First-principles data

* CuAu-ordered In0.5Ga0.5P [P-4m2], +2.4% biaxial strain in the (001) plane: PBEsol (remark: doubtful) mean electronic relative permittivity 11.90, long-wavelength refractive index (mean over directions) 3.450
* InAg2Sn4 [C2/m]: PET-OMat-S (machine-learned potential) bulk modulus 46 GPa
* FeBiO4 [I41/a]: HSE06 largest spin moment on one atom 4.061 μB
* LiHfIrSn [F-43m]: r2SCAN hole mass (harmonic mean over directions) 0.627 m_e, shear modulus (Hill average) 81.48 GPa, Young's modulus (Hill average) 208.2 GPa, elastic constant C11 225.4 GPa, elastic constant C12 121.0 GPa
* elemental bromine [Cmce]: r2SCANh calculated smallest direct gap 2.398 eV
* Hf3Fe2Cu [P4/mmm]: MACE-MPA-0 (machine-learned potential) shear modulus (Hill average) 59.19 GPa, Young's modulus (Hill average) 154.8 GPa, elastic constant C11 219.9 GPa, elastic constant C12 78.90 GPa, elastic constant C13 96.91 GPa, elastic constant C33 222.8 GPa
* Y4PtTe3 [Cmmm]: r2SCAN density 6.745 g/cm³, mean distance to the nearest neighbour 2.954 Å, lattice constant a 8.856 Å, lattice constant b 12.33 Å, lattice constant c 4.210 Å, mean distance from the Pt site to its 6 nearest neighbours 2.842 Å
* LaAgSbF [P4/nmm], -1% uniaxial strain along [001]: r2SCAN energy relative to the unstrained cell 0.352 meV/atom, uniaxial stress, positive in tension -0.456 GPa
* HfTi3N2 [P4mm]: rSCAN (remark: doubtful: it includes the strain energy of another functional's geometry) formation energy -1.38 eV/atom
* TiMo3S2Se4Te2 [P3m1]: r2SCAN+D3(BJ) net magnetic moment 0.10 μB/atom
* silver dithionate [P21/m]: HSE06 mean electron effective mass 1.30 m_e
* stannic selenide [Pa-3]: r2SCAN+D3(BJ) density 6.208 g/cm³, mean distance to the nearest neighbour 2.728 Å, lattice constant a 6.665 Å, shortest distance from Sn to another atom 2.728 Å; vs expt.: SnSe2 (trigonal, P-3m1): density = 6.01 g/cm³